First-principles data

We ran r2SCAN+rVV10 on Ba2HfNbTe6 (P21/m) and found that its volumetric mass density is 6.70 g/cc, its signed distance to the hull of all other phases (positive above) is 60 meV/atom, its energy of cohesion is 4.54 eV atom⁻¹ and its DOS at the Fermi level is 0.21 per eV per atom.